amorphous In-Ga-Zn oxide (In:Ga:Zn = 5:1:3), In atom (bonded to 5 O; to 4 O without the defect; 3.64 Å from the defect) at an O vacancy holding one H (charge +1; as H on metal; the missing O was bonded to 4 In; nearest metals In at 2.0 Å, In at 2.0 Å, In at 2.3 Å, In at 3.6 Å and In at 3.6 Å) | HSE06 on r²SCAN geometries (remark: such values missed their lab check, which had only other elements; a learned potential made the glass) | quadrupole coupling C_Q of ¹¹⁵In 233 MHz
Si(100)-2×1 with the dangling bond of every dimer atom saturated by one F, etch step F(g) → F (on the site's own Si), with the surface's Si-Si parted (the first reaction of F• near the Si-Si dimer bond of (*Si)2(*SiF)SiF; biaxially strained by -2%), 1.14 nm² cell | HSE06-D3(BJ)//r²SCAN+rVV10 (remark: this method missed its lab check on barriers; a barrierless path may exist; another bond may react more easily; its electronic state is in doubt; semilocal DFT tends to lower or remove radicals' barriers; the etchant has already bound at the start; the saddle may be that of another motion) | activation barrier (from the start of the path) 0.21 eV
oxidative addition Pt(CH₃)₂(CO)₂(g) + GeH₄(g) → PtH(GeH₃)(CH₃)₂(CO)₂(g) | transition-state theory with Eckart tunneling on ωB97M-V//ωB97X-D3(BJ) (remark: this method missed its lab check on rates; may be far slower at low pressure) | log10 of the reaction probability per collision (100 °C, high-pressure limit) -16.3 | log10 of the reaction probability per collision (200 °C, high-pressure limit) -13.8 | log10 of the reaction probability per collision (300 °C, high-pressure limit) -12.1 | log10 of the reaction probability per collision (400 °C, high-pressure limit) -10.9
Ge(100)-2×1 surface saturated with H–Ge–Ge–OH dimers, all oriented the same way within a row, N atom (in C4H12NSi; bonded to 2 C and Si; accepting an H bond from O) of the adsorbed product of the step O-H* + SiH2(NEt2)2 → O-SiH2(NEt2)* + HNEt2, coverage 0.78 per nm² | PBEsol ΔSCF on r²SCAN+rVV10 geometries (remark: its lab check passed, but had no case like this; the product may have lower forms) | core-level N 1s binding energy (from the vacuum level of the adsorbate-free surface, calibrated to one measured line) 403.40 eV
low quartz (silicon dioxide), Re_Si center, charge +1, spin 1, about C2 symmetry, nucleus: Re with 4 O at 1.82 to 1.83 Å, part of the defect and with the most spin | PBEsol on HSE06 geometries | net spin on the atom (in its Voronoi cell) 1.276 electrons
amorphous In₃GaZn₂O₈ capped with amorphous Al₂O₃, interstitial H (charge +1; 3.6 Å into the amorphous Al2O3 from the interface; nearest its centre are H at 0.0 Å, O at 1.0 Å and O at 2.1 Å) in a stack | PBEsol on HSE06 geometries (remark: atoms' shifts narrowly missed their lab check; one small model of the interface; includes a wider rearrangement of the stack) | initial-state Al 2p binding-energy shift caused by the defect (one atom 3.0 Å from the defect's centre) 0.44 eV | initial-state O 1s binding-energy shift caused by the defect (one atom 3.1 Å from the defect's centre) 0.24 eV | initial-state Al 2p binding-energy shift caused by the defect (one atom 3.1 Å from the defect's centre) 0.23 eV | initial-state Al 2p binding-energy shift caused by the defect (one atom 3.2 Å from the defect's centre) 0.36 eV
reaction TiCp2* → Ti(Cp)* + (Cp)* on Si-terminated C49-TiSi2(021) (axes a < c < b) | harmonic transition-state theory on rev-vdW-DF2 (remark: this method missed its lab check on barriers) | log10 of the backward rate constant in s⁻¹ (300 °C, per site at unit coverages) 0.6
Pt at the Σ3 (111)[1-10] symmetric tilt grain boundary in bcc Mo, one solute atom per 0.69 nm² | RPBE (remark: only its sign in r2SCAN was checked against measurements) | Rice-Wang change in the work of separation per solute atom (negative if embrittling) (solute at its most stable site on either fracture surface) -0.07 eV
hydroxylated bixbyite In2O3(111), with 3.4 bridging OH per nm², reaction O-H* + O-In(acac)2* → (O)2In(acac)* + Hacac (later ligand exchange; following O-H* + In(acac)3 → O-In(acac)2* + Hacac; the grafted In is bonded to one O and one OH of the surface), 1.78 nm² cell | RPBE//r²SCAN+rVV10 (remark: not checked against measurements; may be largely strain) | reaction energy (to the separated products) 1.20 eV | reaction energy (to the adsorbed products, before desorption) 1.85 eV | desorption energy of the gaseous product -0.65 eV
pristine Pt(111), C atom (bonded to 3 H and C) of intact adsorbed EtSH, coverage 0.94 per nm² | PBEsol ΔSCF on r²SCAN+rVV10 geometries (remark: not checked against measurements) | core-level C 1s binding-energy shift (relative to C bonded to 3 H and C in gaseous EtSH, after adding the adsorbate-free surface's work function) -0.79 eV
thermal ALD growth of NiSi on the Ni/Si-terminated (111) surface of NiSi from nickel N,N'-dimethylacetamidinate, Ni(Me-amd)2, followed by SiH₃Cl, doses: 10 Pa for 2 s then 100 Pa for 10 s, with 5 s purges, Me-amd: N,N'-dimethylacetamidinate | a mean-field microkinetic model on RPBE//rev-vdW-DF2 (worse than guessing on published processes) (remark: this model missed its lab check; growth from the precursor alone may be false; the precursor already loosens a ligand as it lands; the model has no sink for the precursor's carbon, so any that stays limits growth; unlimited, CVD-like growth from an endless supply of gas, off the film's composition, with solid C favoured) | net Si growth per cycle (300 °C) 0.010 atoms/nm²
bare (101̄0) face of AlN, C atom (in C9H17N2Zr; bonded to H, 2 C and Zr; one of 5 alike) of reacted ZrCp(NMe2)3 (split into C9H17N2Zr (on Al and N) and C2H6N (on Al)), coverage 0.59 per nm² | HSE06 ΔSCF on r²SCAN+rVV10 geometries (remark: its lab check passed, but had no case like this; other products may be lower) | core-level C 1s binding energy (from the vacuum level of the adsorbate-free surface, calibrated to one measured line) 290.26 eV
reaction Rh(C2H4)2(acac)* → Rh(C2H4)2* + acac* on Rh(211) precovered with 1.7 acac per nm², 1.78 nm² cell, acac: acetylacetonate | harmonic transition-state theory on r²SCAN+rVV10//rev-vdW-DF2 (remark: the same calculation in rev-vdW-DF2 missed its lab check on clean surfaces' barriers; a lower path may have been missed; DFT didn't follow the whole path; the slab's lower magnetic state isn't used; may be too fast, as any rise to the separated fragments isn't counted) | log10 of the forward rate constant in s⁻¹ (200 °C) 8.3 | log10 of the forward rate constant in s⁻¹ (300 °C) 9.4 | log10 of the forward rate constant in s⁻¹ (400 °C) 10.1
atomic carbon adsorbed on iridium (211) with oxygen preadsorbed at 5.5 atoms/nm², 1.09 nm² cell | rev-vdW-DF2 | net Bader charge on the adsorbate -0.54 e | work function change on adsorption 0.04 eV | highest harmonic wavenumber of the adsorbate 612 cm-1
Si₀.₅Ge₀.₅(100), with OH on each dimer's Si and H on its Ge, on alternate sides of the row, those unreacted Ge-H bonds that were held in place (2 per cell) around the step O-H* + SiMe3(NMe2) → O-SiMe3* + HNMe2, 1.2 nm² cell | finite-field PBEsol (remark: not checked against measurements; one random arrangement of the alloy; each bond is taken as a local mode) | summed infrared intensity of their stretches (before the step, field normal to the surface) 54 km/mol
amorphous HfOF₂ (a-HfOF₂), reaction Hf(C2H5)3* + F* + Zn(C2H5)2(g) → Hf(C2H5)4* + ZnF(C2H5)(g) at a top Hf atom (originally bonded to 6 F), 1.39 nm² cell | r²SCAN+rVV10 (remark: not checked against measurements; one site of one small amorphous model) | reaction energy of the ligand's uptake 1.74 eV
clean (110) facet of RuO₂, ordered monolayer of the amine C4H11N (R-NH2 → RNH2*, R = butyl), 2.55 molecules per nm², 1 per cell | optB88-vdW on rev-vdW-DF2 geometries (remark: this kind of calculation missed its lab check; r2SCAN+rVV10's magnetism here may be an artefact; such changes were mostly too negative; noisy by about 0.05 eV; without spin, though the layer may be magnetic) | change in work function on coating -1.83 eV
tellurobismuthite (bismuth(III) telluride), Taᵢ center, with the pure elements as reservoirs | HSE06 (remark: a lower state may be missing; a hybrid suits this metal reservoir poorly; not checked against measurements) | formation energy with Fermi level in mid gap 1.28 eV | most stable charge with Fermi level in mid gap 3 e | formation energy with Fermi level at valence band top (charge +4) -0.31 eV | formation energy with Fermi level at valence band top (charge +3) -0.01 eV | formation energy with Fermi level at valence band top (charge +2) 0.63 eV | formation energy with Fermi level at valence band top (charge +1) 1.45 eV
gaseous TeO3, name: tellurium trioxide | binary-encounter-Bethe (BEB) theory on G0W0 levels//ωB97X-D3(BJ) (remark: not checked against measurements) | electron energy at the peak of the ionization cross section 88 eV
amorphous ternary oxide containing indium and gallium in a mole ratio of 1 to 5, Ga atom (bonded to 5 O; 3.02 Å from the defect) at interstitial H (charge +1; as a hydroxyl; nearest metals Ga at 2.2 Å, Ga at 2.5 Å, In at 2.6 Å, Ga at 2.8 Å and Ga at 3.0 Å) | r²SCAN (remark: such values missed their lab check; a learned potential made the glass) | quadrupole coupling C_Q of ⁷¹Ga -13.7 MHz | field-gradient asymmetry η 0.37
diamond:Sb (Fd-3m host, 0.781% Sb occupancy of the C sites, 1.4×10²¹ dopants per cm³), periodic array of neutral dopants, at the undoped r2SCAN lattice, no spin-orbit coupling | HSE06 on r²SCAN geometries (remark: not checked against measurements) | Fermi level above the conduction band edge (undoped host with as many electrons in rigid bands) 0.278 eV | density of states at the Fermi level (undoped host with as many electrons in rigid bands) 7.8e+21 per eV per cm³
Na_Ti in a-TiB₂, mean over sites | PBEsol on r²SCAN geometries (remark: not checked against measurements; a learned potential made the glass; sites were chosen for an easy hop of the host's atom) | binding energy to a neighbouring Ti vacancy (positive if they attract) 0.21 eV
bare θ-TaN(0001), ending in Ta, ordered monolayer of the thiol C18H38S (R-SH → RS* + ½ H2, R = octadecyl), 3.84 molecules per nm², 2 per cell | rev-vdW-DF2 | number of gauche bonds in the tails 0 per cell | mean number of bonds to the surface 3 per molecule | mean bond length from the molecule's S to the surface's Ta 2.54 Å
titanium in P6₃/mmc, 6-atom triangular titanium adislands on the (0001) face, unreconstructed, one layer high on the crystal's own sites, 6×6 cell, one bounded by A steps (square microfacets) and one by B steps (triangular microfacets) | PBEsol (remark: not checked against measurements; includes the corners and the periodic images) | energy of the A-step island minus the B-step island's 158 meV | energy of the A-step island minus the B-step island's (per atomic spacing of perimeter) 15.2 meV